1. 4H-SiC, Al on the C site, C(k) site, total magnetization 0 μ_B (q = +5) and 1 μ_B (q = +4): DFT (r2SCAN) (remark: it has rearranged away from the named sites; an unsure charge correction; one charge would lose its carrier to a band; such values missed their lab check) 0 K emission peak width (FWHM) for capture of a CBM electron by the +5 charge state 0.38 eV
2. β-Ga2O3 (C2/m, No. 12), P on the O site, O site with Ga coordination number 3 and average bond distance 1.87 Å, supercell moment 1 μB for charge +2, 0 μB for charge +1, metastable atomic arrangement for charge +2: HISS (remark: one charge is never the lowest (negative U); such values missed their lab check) 0 K emission peak width (FWHM) for capture of a CBM electron by the +2 charge state 0.59 eV
3. monoclinic HfO2 (P21/c, No. 14), complex formed by Ti on the Hf site and a missing O atom, O site surrounded by 4 Hf atoms averaging 2.20 Å away, m_tot(q = -1) = 1 μB, m_tot(q = -2) = 2 μB: DFT (r2SCAN) (remark: the host also self-traps holes; such values missed their lab check) spectral width of the emission at T = 0 K (h⁺ capture, initial q = -2) 0.48 eV
4. α-quartz SiO2 (P3221), N on O's site next to interstitial Li, net spin 1 μB at charge -1 and 0 μB at charge -2, in a metastable form at charge -2: HISS (remark: one charge is never the lowest (negative U); a lower electronic state was found; the pair isn't bound at some charges; such values missed their lab check) spectral width of the emission at T = 0 K (h⁺ capture, initial q = -2) 0.76 eV
5. GaN (gallium nitride), complex formed by Mn on the Ga site and Sn on the Ga site, spin magnetic moments of 4 and 5 μB in charge states +1 and 0, respectively: hybrid DFT (HSE06) (remark: such values missed their lab check) 0 K emission peak width (FWHM) for capture of a CBM electron by the +1 charge state 0.49 eV, spectral width of the emission at T = 0 K (h⁺ capture, initial q = 0) 0.42 eV
6. Si, complex formed by a substitutional Zn atom and O at an interstitial site, overall spin moment 0 μB when the defect charge is 0, 1 μB when it is -1, metastable arrangement when it is 0: hybrid DFT (HSE06) (remark: such values missed their lab check) spectral width of the emission at T = 0 K (h⁺ capture, initial q = -1) 0.13 eV
7. ordered Hf0.5Zr0.5O2 (Pc, No. 7), Ta on the Hf site, spin magnetic moments of 0 and 1 μB in charge states -3 and -4, respectively: HISS (remark: the host also self-traps holes; such values missed their lab check) spectral width of the emission at T = 0 K (h⁺ capture, initial q = -4) 0.40 eV
8. β-Si3N4 (P63/m, No. 176), complex formed by Mg on the Si site and Si on the N site, N site with Si coordination number 3 and average bond distance 1.74 Å, supercell moment 1 μB for charge +2, 0 μB for charge +1, metastable atomic arrangement for charge +1: HISS (remark: it has rearranged away from the named sites; a lower electronic state was found; such values missed their lab check) 0 K emission peak width (FWHM) for capture of a CBM electron by the +2 charge state 0.50 eV, spectral width of the emission at T = 0 K (h⁺ capture, initial q = +1) 0.56 eV